crystal	system	functional	remark	result
InAlP2 (P-4m2) with Mg on 12.5% of the In sites (1.4×10²¹ cm⁻³)	ordered alloy, periodic array of neutral dopants, at the undoped r2SCAN lattice, no spin-orbit coupling	HSE06 on r2SCAN geometries	this method missed its lab check	hole optical mass from rigid-band filling of the pure host to the same carrier concentration 0.667 m_e; bare plasma frequency ωp of the pristine host under rigid-band p-type doping to the same carrier density 1.68 eV
polar orthorhombic (Pca21) ZrO2 with La on 3.12% of the cation sites and H on 1.56% of the anion sites	zero stress, single Zr31LaO63H SQS, single domain, axis 1 ∥ long axis, axis 3 ∥ P (fluorite reference)	DFT (PBEsol)	not checked against measurements	e33 -1.56 C/m²; e31 -1.57 C/m²; e32 -1.74 C/m²; e15 -0.26 C/m²; e24 0.73 C/m²
amorphous ternary oxide containing gallium and zinc in a mole ratio of 1 to 5	Zn atom (with a share of the trapped electrons; neighbours O at 1.92, 2.06 and 2.15 Å; nearest metal Zn at 2.45 Å; 2.76 Å from the defect) at interstitial H (charge -1; as a hydroxyl; nearest metals Zn at 2.5 Å, Zn at 2.6 Å, Zn at 2.7 Å, Zn at 2.8 Å and Zn at 2.9 Å)	LAK ΔSCF on r2SCAN geometries	not checked against measurements; a learned potential made the glass; metals trap two of the electrons, and in HSE06 such forms are almost never as stable as charge +1; includes a lasting rearrangement of the glass; without the cell's charged background, about 0.2 eV higher per unit of positive charge	Zn 2p core-level shift (CLS) from the mean Zn binding energy in the pristine film 0.21 eV
Si-N bond scission by aqueous H3PO4 in Si(NH2)2(OH)-NHSiH3 (a model cluster for Si3N4)	with 6 extra explicit water molecules and 1 M etchant, via an associative route	ωB97M-V/SMD//B3LYP-D4	this method missed its lab check	relative free energy of the product complex (PC) at 25 °C, with the sum of the isolated reactants set to zero -94.9 kJ mol⁻¹
reaction Ni(PF3)4(g) + SiH3Cl(g) → NiSi(s) + 4 PF3(g) + H2(g) + HCl(g)	-	CCSD(T) with measured sublimation enthalpies and rev-vdW-DF2's formation energy of the solid	-	ΔHr at 298 K 1.31 eV
transition state in the aqueous cleavage of the Si-O bond of Si(CH3)2(OH)-OH (a cluster model of a low-k organosilicate) by water (helped by H3PO4)	3 further explicit waters, etchant at 1 mol/L, direct path with no adduct; at this point: Si-O forms, Si-O breaks and H transfer	B3LYP-D4/C-PCM	-	d(Si–O) for the bond to the leaving group 1.877 Å; unsigned wavenumber of the imaginary mode 131 1/cm; incipient Si–O bond length 2.373 Å; ∠(forming bond, bond to LG) 173 deg
step Ir(acac)3* → Ir(CH3C(O)CC(CH3)O)(acac)2* + H* on the (111) face of iridium precovered by 3.7 CH3 adsorbates per nm²	1.61 nm² cell, acac: acetylacetonate	rev-vdW-DF2	-	dTS(C-H), breaking bond 1.55 Å; ν_imag of the transition state (magnitude, slab frozen) 759 1/cm; net charge on the adsorbate at the saddle point (Bader partitioning) -0.57 e; ZPE correction to the forward barrier -0.15 eV
β-Si3N4(0001) passivated by 6.0 NH2 and 6.0 NH per nm²	etch step (*N)2TiF2 + HF(g) + H2O(g) → (*N)TiF3 + *NH + H2O(g) (HF breaking the Ti-N back bond, with H2O as the proton's relay; once the site has reacted with 1 HF; Ti in place of the reacting Si atom; the site also has a dative bond to *NH2), simulation cell with a 1.50 nm² cross-section parallel to the surface	HSE06-D3(BJ)//r2SCAN+rVV10	not checked against measurements; a better way to the gas may need less	desorption energy (E_des) of the gas-phase product 0.50 eV